HSE06-D3(BJ)//r2SCAN+rVV10 with a CCSD(T) cluster correction predicts that the etch step (*O)2SiF2 + HCl(g) + NH3(g) → (*O)SiClF2 + *OH + NH3(g) (HCl breaking the Si-O back bond, with NH3 as the proton's relay; once the site has reacted with 1 HF) on hydroxylated (101) face of α-cristobalite (SiO₂) bearing 4.9 Q³ silanols per nm² (1.63 nm² supercell) (remark: r2SCAN+rVV10 missed its lab check on barriers; a better way to the gas may need less; a higher saddle may lie on the way; a proton is already shared or passed in the adsorbed state; the saddle covers only a later part of the step) has an overall activation energy (maximum energy rise from any state to any later state, desorption included) of 2.04 eV.

RPBE on rescaled rev-vdW-DF2 geometries predicts that diffusion of subsurface B toward the Si-terminated NiSi₂(111) surface (from the preferred subsurface site in the top 2.58 Å to the preferred adsorption site, at 2.0 B atoms per nm²) (remark: not checked against measurements; a host atom moved far off its site; metastable, as a structure with a displaced host atom lies lower; a lower route may have been missed; a lower minimum on the inner side makes the barrier from there higher; the saddle leads to a state with a displaced host atom) has an overall activation barrier Ea (not ZPE-corrected) of 0.31 eV.

r2SCAN+rVV10 on rescaled rev-vdW-DF2 geometries gives outward diffusion of N at the Ni/Si-terminated NiSi(010) surface (axes b < a < c, the most weakly bound atom of an adsorbed layer of 5.2 N atoms/nm² (3 per cell), with the others left on the surface, from its most stable site up to 2.15 Å deep to that on the surface) (remark: not checked against measurements) an overall activation barrier Ea (not ZPE-corrected) of 0.19 eV.

ωB97M-V//r2SCAN+rVV10 predicts that the ligand transfer F* + SiCl2(CH3)2 → Cl* + SiFCl(CH3)2, which hands Cl to a top Ga atom (originally bonded to 5 F) on GaF₃ in amorphous form (surface unit cell of 1.39 nm²) (remark: r2SCAN+rVV10 missed its lab check on barriers; a more strongly bound state lies off this path; one site of one small amorphous model) has an overall energy barrier, desorption included (largest energy rise from any state to any later state) of 0.41 eV.

RPBE//r2SCAN+rVV10 predicts that the reaction O-H* + Hf(NEtMe)4 → O-Hf(NEtMe)3* + HNEtMe (first ligand exchange) on chlorinated α-Al₂O₃ (0001) surface with 5.1 terminal Cl and 5.1 bridging OH groups per square nanometre (surface cell area 1.37 nm²) (remark: r2SCAN+rVV10 missed its lab check on barriers; other bonds change too; the path ends above the lowest product, and the step's own rise may be far lower) has an overall activation energy, largest rise from any state to a later one, with desorption included of 3.43 eV.

r2SCAN+rVV10 predicts that the ligand transfer F* + SiCl2(CH3)2 → Cl* + SiFCl(CH3)2, which hands Cl to a top Li atom (originally bonded to 5 F) on LiF (100) (surface unit cell of 1.18 nm²) (remark: this method missed its lab check on barriers; a lower path may exist; the product has a lower form) has an overall energy barrier, desorption included (largest energy rise from any state to any later state) of 1.91 eV.

HSE06-D3(BJ)//r2SCAN+rVV10 predicts that the ligand transfer F* + Sn(acac)2 → acac* + SnF(acac), which hands acac to the added Zn atom (originally bonded to 5 F) on ZnF₂(110) with an extra ZnF₂ formula unit (surface unit cell of 1.65 nm²) (remark: r2SCAN+rVV10 missed its lab check on barriers; a higher saddle may lie on the way; a lower path may exist; a more strongly bound state lies off this path; the saddle covers only a later part of the step) has an overall energy barrier, desorption included (largest energy rise from any state to any later state) of 0.90 eV.

BEEF-vdW on rescaled rev-vdW-DF2 geometries predicts that inward transport of atomic nitrogen at the Al₃Ti (110) facet terminated by aluminum (weakest-bound atom of a 5.7 atoms/nm² N adlayer (4 per supercell), from its preferred adsorption site to its preferred subsurface site in the top 2.15 Å, others still adsorbed) (remark: not checked against measurements) has an overall activation barrier Ea (not ZPE-corrected) of 0.42 eV.

BEEF-vdW on rescaled rev-vdW-DF2 geometries predicts that inward N diffusion at stepped Ir(211) (weakest-bound atom of a 5.5 atoms/nm² N adlayer (4 per supercell), from its preferred adsorption site to its preferred subsurface site in the top 2.15 Å, others still adsorbed) (remark: not checked against measurements; metastable, as a structure with two adatoms bonded lies lower) has an overall activation barrier Ea (not ZPE-corrected) of 2.09 eV.

rev-vdW-DF2 predicts that diffusion of subsurface F toward the Si-terminated TaSi₂(101̄2) surface (F adlayer at 9.8 at./nm² (10 at./cell), only the most weakly held atom starting below the surface, from its energetically preferred site within a depth of 2.15 Å to its preferred surface site) (remark: not checked against measurements; the layer reconstructs the surface, and other reconstructions may be lower; metastable, as a structure with a displaced host atom lies over 1 eV lower; the saddle leads to a state with another adatom moved) has an overall activation barrier Ea (not ZPE-corrected) of 0.20 eV, a ZPE-corrected barrier minus uncorrected barrier of -0.01 eV and an attempt frequency ν0 (T = 300 °C) of 5.9e+12 s⁻¹.

RPBE//r2SCAN+rVV10 predicts that the etch step *TaF + *F → TaF2(g) (the Ta is an adatom, and takes F from the terrace) on Ta(110) with its terrace covered by 3.3 F per nm² (surface unit cell of 1.23 nm²) (remark: not checked against measurements; a higher saddle may lie on the way; its electronic state is in doubt; the open-shell product is less sure) has an overall energy barrier, desorption included (largest energy rise from any state to any later state) of 3.64 eV.

rev-vdW-DF2 predicts that outward H migration at ferromagnetic Co(0001) (H adlayer at 10.5 at./nm² (5 at./cell), only the most weakly held atom starting below the surface, from its energetically preferred site within a depth of 2.15 Å to its preferred surface site) (remark: not checked against measurements) has an overall activation barrier Ea (not ZPE-corrected) of 0.18 eV, a ZPE-corrected barrier minus uncorrected barrier of 0.03 eV and an attempt frequency ν0 (T = 300 °C) of 9.4e+12 s⁻¹.